Task: estimate the PBE0-D3(BJ)/SMD//B3LYP-D4 result for the cleavage of the Si-N bond in Si(NH2)2(OH)-NHSiH3 (Si3N4 cluster model) by aqueous F⁻ in the presence of NH4⁺ (3 additional explicit water molecules, 1 M preassociated etchant, associative pathway) (remark: this method missed its lab check).
Answer: G(reactant complex) − G(separated reactants) at 25 °C 4.5 kJ/mol, ΔG‡(TS1) vs. separated reactants (Si–F formation, 25 °C) 44.5 kJ/mol, ΔG of the first intermediate (adduct) vs. separated reactants at 25 °C 27.3 kJ/mol, ΔG(IM2) relative to isolated reactants (adduct, T = 25 °C) -14.6 kJ/mol, free energy of adduct intermediate IM3 with respect to the isolated reactants at 25 °C 5.3 kJ/mol and Gibbs free energy of the fourth transition state (H transfer) relative to the separated reactants at 25 °C 32.9 kJ/mol